Calculated properties

freestanding ($\bar{1}$01)-oriented monoclinic HfO$_2$ (P21/c) thin film with a thickness of 6 cation layers, before adsorption; r2SCAN+rVV10 (remark: not checked against measurements); surface energy σ (mean of both faces): 1.79 J/m2; relative energy with the bulk monoclinic (P21/c) phase set to zero: 645.1 meV per cation; size of the vacuum-level shift from one face to the other: 0.00 eV
freestanding (011)-oriented monoclinic ZrO$_2$ (P21/c) thin film with a thickness of 7 cation layers, before adsorption; HSE06 on r2SCAN+rVV10 geometries (remark: not checked against measurements); surface energy σ (mean of both faces): 1.62 J/m2; relative energy with the bulk monoclinic (P21/c) phase set to zero: 549.3 meV per cation; size of the vacuum-level shift from one face to the other: 0.41 eV
slab model of the tetragonal Hf$_{0.5}$Zr$_{0.5}$O$_2$ (100) surface (P42/nmc, free-standing, 8 cation layers), Miller indices referred to a 3.6 × 3.6 × 5.2 Å cell, alternating Hf and Zr planes, 1 H$_2$O adsorbed per 37 Å² cell on each surface; one-shot HSE06 on r2SCAN+rVV10 orbitals and geometries (remark: the same calculation in r2SCAN+rVV10 missed its lab check; it may have no barrier to the lower form; only metastable); surface energy σ (mean of both faces, relative to the crystal and free H2O at 0 K): 0.61 J/m2
self-standing TiO$_2$(100) film of 6 cationic layers derived from the bulk brookite structure, Miller indices referred to a 9.2 × 5.4 × 5.1 Å cell, 3 H$_2$O adsorbed per 28 Å² surface cell on each side; HSE06 on r2SCAN+rVV10 geometries (remark: the same calculation in r2SCAN+rVV10 missed its lab check); surface energy σ (mean of both faces, relative to the crystal and free H2O at 0 K): -0.41 J/m2; mean H$_2$O uptake energy per molecule, relative to the adsorbate-free film (negative if downhill): -0.811 eV
niobium disilicide (NbSi$_2$) [P6$_4$22], (10$\bar{1}$0) facet, outer planes as cut: Si/Nb2/Si/Si2 at depths of 0.0/0.8/1.5/2.2 Å; RPBE//rev-vdW-DF2 (remark: not checked against measurements); surface energy σ (at mid-range chemical potentials): 2.32 J/m2
NiSi [Pnma], (001) surface, outer planes as cut: Ni/Ni/Si/Si at depths of 0.0/0.7/1.3/2.2 Å, axes: 5.2 × 3.4 × 5.6 Å; rev-vdW-DF2 (remark: not checked against measurements); surface energy σ (at mid-range chemical potentials): 2.91 J/m2; surface energy σ (Si-poor limit): 2.75 J/m2; surface energy σ (Si-rich limit): 3.08 J/m2
scandium trialuminide (Al$_3$Sc), (221) facet, L12 structure, unreconstructed, vicinal to (111), second lowest-energy edge termination in PBEsol at midway chemical potentials, whose least coordinated atom is Al with 7 neighbours, with 0.33 fewer Sc atoms per period than the crystal and its terraces would have; LDA on rescaled PBEsol geometries (remark: not checked against measurements); surface energy σ (chemical potentials midway between the pure elements' limits): 1.63 J/m2
unsupported 7-cation-layer slab model of the rutile (P42/mnm) SnO$_2$ (101) surface, before adsorption; LDA on r2SCAN+rVV10 geometries (remark: not checked against measurements); surface energy σ (mean of both faces): 1.80 J/m2; relative energy with respect to the bulk rutile phase (P42/mnm): 436.6 meV per cation; size of the vacuum-level shift from one face to the other: 0.00 eV
free-standing rock-salt (Fm-3m) MgO(210) slab with 19 cation layers, before adsorption; r2SCAN+rVV10 (remark: not checked against measurements); surface energy σ (mean of both faces): 2.06 J/m2; energy relative to the bulk rock salt (Fm-3m) phase: 265.3 meV per cation; size of the vacuum-level shift from one face to the other: 0.00 eV
C2/m β-Ga$_2$O$_3$ as a free-standing (001) film of 6 cation layers, indexed on a 12.2 × 3.0 × 5.8 Å cell, 2×1 cell, with 2 × (O replaced by NH) on each face per 37 Å² cell; PBEsol on r2SCAN+rVV10 geometries (remark: not checked against measurements); surface energy σ (mean of both faces, relative to the crystal and free NH3 and H2O at 0 K): 1.63 J/m2; energy relative to the bulk β (C2/m) phase and free NH3 and H2O at 0 K: 315.1 meV per cation; total-energy change per substitution of NH for O on the bare film, with uptake of NH$_3$ and release of H$_2$O (negative when energetically favoured): 0.243 eV
CuAl [C2/m], (100) facet, outer planes as cut: Al/Cu/Cu/Al at depths of 0.0/0.9/1.0/1.9 Å, axes: 12.1 × 4.1 × 6.9 Å; rev-vdW-DF2 (remark: not checked against measurements); surface energy σ: 1.71 J/m2
a free-standing (0001) film of 5 cation layers cut from layered hexagonal (P63/mmc) ZnO, indexed on a 3.4 × 3.4 × 4.4 Å cell, bare; PBEsol on r2SCAN+rVV10 geometries (remark: not checked against measurements); surface energy σ (mean of both faces): 0.47 J/m2; energy above the bulk wurtzite phase (P63mc): 240.8 meV per cation; energy of the crystal that it was cut from relative to the bulk wurtzite (P63mc) phase: 122.7 meV per cation; size of the vacuum-level shift from one face to the other: 0.00 eV
PdAl [P2$_1$3], (201) facet, outer planes as cut: Al/Al/Pd/Pd at depths of 0.0/0.3/0.5/0.7 Å; optB88-vdW//rev-vdW-DF2 (remark: not checked against measurements); surface energy σ: 1.88 J/m2
a free-standing (001) film of 6 cation layers cut from θ (C2/m) Al2O3, indexed on a 11.8 × 2.9 × 5.6 Å cell, at -2% biaxial strain, bare; LDA on r2SCAN+rVV10 geometries (remark: not checked against measurements); surface energy σ (mean of both faces, relative to the equally strained crystal): 2.34 J/m2; energy relative to the bulk α (corundum, R-3c) phase without strain: 542.4 meV per cation; energy of the equally strained crystal that it was cut from relative to the bulk α (corundum, R-3c) phase without strain: 143.5 meV per cation; size of the vacuum-level shift from one face to the other: 0.00 eV
Rh$_2$Si [Pnma], (011) facet, outer planes as cut: Si2/Rh2/Rh2/Rh2 at depths of 0.0/0.1/1.1/1.4 Å, axes: 5.5 × 3.9 × 7.4 Å; optB88-vdW//rev-vdW-DF2 (remark: not checked against measurements); surface energy σ: 2.29 J/m2
nickel disilicide (NiSi$_2$) [Fm$\bar{3}$m], (331) facet, outer planes as cut: Si/Si/Ni/Si at depths of 0.0/0.6/0.9/1.2 Å; r2SCAN+rVV10//rev-vdW-DF2 (remark: not checked against measurements); surface energy σ (at mid-range chemical potentials): 1.72 J/m2